DFT results

compound	system	method	remark	result
interface of β-Ga1.75Al0.25O3 with β-In0.5Al0.5GaO3, strained to β-Ga1.75Al0.25O3 (010)	-	a dielectric-dependent hybrid with spin–orbit coupling	this method failed a lab check: barrier for holes	VBO (first layer relative to the second layer) -0.227 eV
RuAl(110) on TiSi-ended Ti5Si3(10−11) (Mn5Si3 structure)	-	r2SCAN+rVV10	-	equilibrium interface separation d_eq 1.68 angstrom
Hf3Si2 on Si(001), with segregated H	-	r2SCAN with HSE06 band edges	this method failed its lab check	n-type Schottky barrier 0.23 eV; p-type Schottky barrier 0.89 eV
P-3m1 BaMg2As2(0001) on P63mc ZnO(11-20)	-	r2SCAN+rVV10	-	W_sep 1.70 J m⁻²; smallest cross-interface atomic separation 1.94 angstrom; potential step due to the interface dipole -1.13 eV
Sr(111) on top of GeO2(0001) (quartz structure)	-	r2SCAN+rVV10	-	equilibrium interface separation d_eq -1.80 angstrom
interface of LaScO3 with Sr0.5Ba0.5TiO3, strained to LaScO3 (001)	-	a dielectric-dependent hybrid with spin–orbit coupling	-	VBO (first layer relative to the second layer) -0.449 eV; calculated energy gap of the first layer 6.168 eV; calculated energy gap of the second layer 3.129 eV
TaB2(0001)/BaSiN2(010) stack	-	r2SCAN+rVV10	-	smallest cross-interface atomic separation 3.15 angstrom; potential step due to the interface dipole 4.27 eV
R-3m Sb(0001) on P63/mmc BaNiO3(10-10)	-	r2SCAN+rVV10	-	smallest cross-interface atomic separation 3.03 angstrom; potential step due to the interface dipole 0.75 eV
TiSi2(021) [Cmcm]/CaF2(111) stack	-	r2SCAN+rVV10	this method failed a lab check: work of separation	W_sep 0.36 J m⁻²
substitutional Al on Ge or Si sites at the Ge/Si(111) interface	impurity sheet density 1.95×10¹⁴ cm⁻²	HSE06	-	dopant segregation energy (interface minus Si bulk) -0.60 eV; dopant segregation energy (interface minus Ge bulk) 0.08 eV; solute energy difference (germanium interior minus silicon interior) -0.68 eV
hexagonal Co(0001)/trigonal La2O3(0001) stack	-	r2SCAN+rVV10	-	smallest cross-interface atomic separation 2.14 angstrom; potential step due to the interface dipole 1.88 eV
I4/mmm In(101) on P21/c Bi2O3(010)	-	r2SCAN+rVV10	this method failed a lab check: work of separation	W_sep 0.58 J m⁻²
a-SiO2/largely crystalline HfO2 with a dipole layer of mixed oxide, 75% Al plus 25% Ac	-	r²SCAN	a learned potential made the glass	V_t shift -0.082 V; added thickness 2.265 angstrom; energy per cation with respect to the bulk crystalline oxide 0.017 eV
Nb(110) on C-ended WC(0001) (tungsten carbide structure)	-	r2SCAN+rVV10	this method failed its lab check	W_sep 8.07 J m⁻²; metal–substrate work of adhesion W_a (not exceeding 2σ_metal) 4.96 J m⁻²; equilibrium contact angle 0 deg
P42/mnm RuO2(100) on P41212 MgAs4(100)	-	r2SCAN+rVV10	this method failed a lab check: work of separation	W_sep 1.32 J m⁻²
Pt2Si(112)/ZnSe(110) stack	-	r2SCAN+rVV10	-	smallest cross-interface atomic separation 2.52 angstrom; potential step due to the interface dipole 0.52 eV